We ran r2SCAN meta-GGA on Sb(P) (7-fold site) in Sc₃P₂ (Pnma, No. 62) (1 of 16 replaced) and found that its substitution energy is 1.8 eV.
When V(K)⁰ in K₂TeI₄ (I4/mmm, No. 139) (28-atom simulation cell) is calculated with DFT-LDA, the theoretical widest gap near the Fermi level is 1.357 eV and the theoretical gap between filled and empty levels is 0.000 eV.
When a neutral Al-on-Ru antisite (next to 8 Al, 3 Ni and 3 Ru) in Ru2CoNi3Al6 (P3m1) (48-atom cell) is calculated with r2SCAN meta-GGA, the mean outward shift of the defect site's first shell of neighbours is 0.023 Å and the largest shift of a host atom is 0.186 Å.
When Ge substituting for Ga in AgGaP2Se6 (P-31c) (1 in 4) is calculated with DFT-LDA (remark: doubtful: the result may have an error that comes from the set-up or the analysis), the theoretical widest gap near the Fermi level is 0.284 eV. In experiments on undoped AgGaP2Se6 (α, orthorhombic, Pbca), the band gap is 2.6 eV.
We ran HSE06 hybrid DFT on Au₂SnS₂Te (Cmc2₁, No. 36) and found that its theoretical band gap is 1.5 eV.
We ran r2SCAN meta-GGA on V(As)⁰ (site 4 of 4) in HgGa₄As₄S (Cm, No. 8) (30-atom simulation cell) and found that its theoretical widest gap near the Fermi level is 0.330 eV and its theoretical gap between filled and empty levels is 0.000 eV.
When a (110) film of BaGa2Al4 (about 9 Å thick (on the ordered crystal's own axes)) is calculated with HSE06 hybrid DFT, the work function is 3.9 eV.
We ran HSE06 hybrid DFT on the (010) surface of PtPd5GeSi2 (Amm2) (5.6 Å film) (remark: doubtful: the k-mesh, or the interpolation on it, may be too coarse) and found that its work function is 4.6 eV.
When a neutral Al-on-In antisite (site 4 of 4) in In5Al3As8 (P222) (32-atom cell) is calculated with r2SCAN meta-GGA, the mean outward shift of the defect site's first shell of neighbours is -0.135 Å and the largest shift of a host atom is 0.137 Å.
When Sr substituting for Ba in Ba2Sc2O5 (Pbam) (1 in 8) is calculated with r2SCAN meta-GGA, the substitution energy is 0.0 eV.
When Pb₄SSeTe₂ (R3̄m, No. 166) is calculated with r2SCAN meta-GGA, the lattice constant a is 4.458 Å and the lattice constant c is 43.61 Å.
We ran r2SCAN meta-GGA on Ir₃Ni(110) surface (Pmmm, No. 47) (4.4 Å thick film) and found that its mean distance to the nearest neighbour is 2.585 Å, its distance between the film's outermost nuclei is 2.160 Å and its shortest distance between two atoms is 2.568 Å.
When Ta(Nb) (site 1 of 3) in Nb₅Ru (C2/m, No. 12) (1 of 20 replaced) is calculated with HSE06 hybrid DFT, the density of states within about 0.4 eV of the Fermi level is 0.675 states/eV per atom.
We ran HSE06 hybrid DFT on V(S)⁰ (site 2 of 2) in Sc₄SeS₃ (P6₃/mmc, No. 194) (48-atom simulation cell) and found that its density of states within about 0.4 eV of the Fermi level is 0.378 states/eV per atom.
We ran r2SCAN+rVV10 on W(Ta) in TiTaRuCo (Pmmm, No. 47) (1 of 8 replaced) and found that its density of states within about 0.4 eV of the Fermi level is 0.496 states/eV per atom, its spin polarisation near the Fermi level is 42.98 %, its net spin moment of the cell is 14.43 μB and its largest spin moment on one atom is 1.643 μB.
We ran HSEsol on a sheet of MgPSe3 (R-3) (2 layers) and found that its theoretical smallest direct gap is 2.998 eV.
When Ga(Sn) in Cu₂Sn (P4/nmm, No. 129) (1 of 8 replaced) is calculated with HSE06 hybrid DFT, the substitution energy is 0.1 eV.
When NiCu₃ (P4/mmm, No. 123) is calculated with r2SCAN+rVV10, the volume is 11 Å³/atom.
When the (001) surface of CaNiIn2 (Cmcm) (15.0 Å film) is calculated with vdW-DF3-opt2 (remark: doubtful: it includes the strain energy of another functional's geometry), the surface energy is 1.2 J/m2.
We ran r2SCAN meta-GGA on SnZnO₂(001) surface (P1̄, No. 2) (13.3 Å thick film) (remark: doubtful: it includes the strain energy of another functional's geometry) and found that its surface energy is 0.3 J/m2.
When LiRuO3 (P21/m) is calculated with DFT (PBEsol), the lowest optical phonon at the zone centre (negative if imaginary) is 61.32 cm⁻¹.
When K₂Al₂SeSTe₂ (C2, No. 5) is calculated with HSE06 hybrid DFT, the volume is 32 Å³/atom.
When V(F)⁰ (site 2 of 6) in K₂AsHF₆ (P1, No. 1) (30-atom simulation cell) is calculated with HSE06 hybrid DFT, the mean outward shift of the defect site's first shell of neighbours is -0.164 Å and the largest shift of a host atom is 0.649 Å.
When rutile titanium dioxide (P4₂/mnm, No. 136) is calculated with HSE06 hybrid DFT, the bulk modulus is 241 GPa. Measurements on it find a bulk modulus of 206 GPa (rutile).